According to r2SCAN, Na20Sr6P3 (P-3) (anion: P) has an energy change on hydrolysis to give PH3 of -1.27 eV per H₂O.